Simulation summary

* bare monoclinic HfO2(-111), surface O atom (bonded to 3 Hf, and to Cl of the adsorbate; 0.5 Å below the adsorbate-free surface's top heavy atom) beside intact adsorbed ClF3, coverage 0.76 per nm²: r²SCAN ΔSCF on r²SCAN+rVV10 geometries (remark: its lab check passed, but had no case like this; at best metastable, as a reacted form is lower) O 1s BE (vs. E_vac of the adsorbate-free surface, one-point calibration to experiment) 536.27 eV, oxygen 1s core-electron binding energy shift (ΔCEBE) from the same level in the substrate 0.79 eV, O 1s BE shift from the substrate line (initial-state part only) 0.97 eV, final-state component of the O 1s CLS (referenced to the substrate line) -0.18 eV